Calculated properties

Crystal & Space group & Case & Functional & Remark & Highest phonon wavenumber at q = 0 (without LO–TO splitting) [cm⁻¹] \\
\hline
TaCrNb2C4 & C2/m & - & MACE-MPA-0 (machine-learned potential) & without LO-TO splitting & 686 \\
Zn₂CdMgS₄ & I4̄m2, no. 119 & - & MACE-MPA-0 (machine-learned potential) & without LO-TO splitting & 279 \\
beta-KrF2 & P42/mnm & at 2 GPa & r2SCAN+D3(BJ) & without LO-TO splitting & 530 \\
Ni₃PtV₂ & P4/mmm, no. 123 & - & PET-OMat-S (machine-learned potential) & without LO-TO splitting & 277 \\